Calculated properties

PET-OMat-S (machine-learned potential) run on Fe2CuAl3 [P4/mmm], -1.5% uniaxial strain along [110] finished: E_strain = 2.032 meV per atom, longitudinal stress in uniaxial tension (+) or compression (−) = -3.478 GPa
SevenNet-0+D3(BJ) (machine-learned potential) run on ordered In0.2Ga0.8P0.6As0.4 [R3m, no. 160], uniaxially strained by +1.5% along [11-20] finished: E_strain = 1.101 meV per atom, longitudinal stress in uniaxial tension (+) or compression (−) = 1.074 GPa
r²SCAN run on Hg1 Sc2 Se2 Te2 [C2, no. 5], +3% biaxial strain parallel to (001) finished: E_strain = 7.738 meV per atom, mean in-plane normal stress in the tension-positive convention = 1.223 GPa
rigid-ion Morse (force field) run on O3 Sr2 Zn1 [Pnma, no. 62], -1% biaxial strain parallel to (100) finished: E_strain = 1.190 meV per atom, mean in-plane normal stress in the tension-positive convention = -1.310 GPa
SevenNet-l3i5 (machine-learned potential) run on ordered Hf0.25Zr0.5Ti0.25O2 [I-42m, no. 121], -1% biaxial strain parallel to (001) finished: E_strain = 3.176 meV per atom, mean in-plane normal stress in the tension-positive convention = -4.514 GPa
PET-OMat-S (machine-learned potential) run on Fe1 Ni1 Pt2 [P4/mmm, no. 123], +0.5% biaxial strain parallel to (001) finished: E_strain = 0.479 meV per atom, mean in-plane normal stress in the tension-positive convention = 1.141 GPa
PET-MAD-S 1.6+D3(BJ) (machine-learned potential) run on Al2 Ga1 N3 [Imm2, no. 44], (001) biaxial strain, ε∥ = +2%, ε⊥ = 0 finished: E_strain = 11.48 meV per atom, mean in-plane normal stress in the tension-positive convention = 8.316 GPa
GGA-PBEsol run on Mg2Cd2HgTe5 [R3m], -2.4% biaxial strain in the (0001) plane finished: E_strain = 8.631 meV per atom, mean in-plane normal stress in the tension-positive convention = -1.720 GPa
GGA-PBEsol run on Ga2SiTe [I-42d], -2% uniaxial strain along [001] finished: E_strain = 1.991 meV per atom, longitudinal stress in uniaxial tension (+) or compression (−) = -1.225 GPa
LDA run on Ca1 Nb2 O6 [C2/m, no. 12], +1% biaxial strain parallel to (001) finished: E_strain = 1.692 meV per atom, mean in-plane normal stress in the tension-positive convention = 2.193 GPa
SevenNet-l3i5 (machine-learned potential) run on 15R-SiC [R3m, no. 160], uniaxially strained by -1.6% along [11-20] finished: E_strain = 2.782 meV per atom, longitudinal stress in uniaxial tension (+) or compression (−) = -5.286 GPa
r²SCAN run on TiNiGe [Pnma], -1% uniaxial strain along [010] finished: E_strain = 0.801 meV per atom, longitudinal stress in uniaxial tension (+) or compression (−) = -1.863 GPa